Computed values

| compound | space group | case | theory | remark | result |
|---|---|---|---|---|---|
| ThFe₂ | Fd-3m, cubic | - | LDA | - | N(E) within ~0.2 eV of EF 1.405 states/eV per atom; spin polarization around the Fermi energy -58.23 %; maximum local spin moment 1.732 μB |
| KNaBiNbO₆ | Pmmm, orthorhombic | - | PBE | - | ΔHf -1.77 eV/atom |
| ordered Si₀.₅Ge₀.₅ | P-6m2, hexagonal | - | MACE-MPA-0 (machine-learned potential) | - | lowest optical phonon frequency at Γ (imaginary shown as negative) 92.76 cm⁻¹ |
| ordered RuGe₀.₂₅Si₀.₇₅ | R3, rhombohedral | - | PBE | doubtful: the gap is so narrow that the bands may be inverted | me* 1.02 m_e |
| TaWN₂ | P3m1, trigonal | - | PBE | - | N(E) within ~0.2 eV of EF 0.619 states/eV per atom |
| NbW₇ | P2/m, monoclinic | - | PET-MAD-S 1.6 (machine-learned potential) | - | ΔHf -0.02 eV/atom |
| YNi₄P₂ | P4₂/mnm, tetragonal | - | PBE | - | volume 12.9 Å3/atom |
| TiTa₂NbO₈ | Imm2, orthorhombic | - | PET-OMat-S (machine-learned potential) | - | volume 11.8 Å3/atom |
| W2ReO9 | Cmmm | -0.75% uniaxial strain along [100] | PET-OMAD-S (machine-learned potential) | - | volume 13.6 Å3/atom |
| RbGeBrI₂ | Cm, monoclinic | uniaxial strain ε = +3.6% along [001] | PBEsol | doubtful | strain energy Es 2.534 meV atom⁻¹ |
| ScAgS₂ | R3m, rhombohedral | - | mBJ | - | calculated direct gap Eg,dir 2.591 eV |
| Mg₂Cd₂ZnHgTe₆ | P1, triclinic | - | LDA | - | volume 31.7 Å3/atom |